Crystal  Symmetry  Theory  Remark  Hole mass (harmonic mean over directions) [m_e]
AlScO<sub>3</sub> (aluminum scandium oxide)  R32  PW91  doubtful  1.832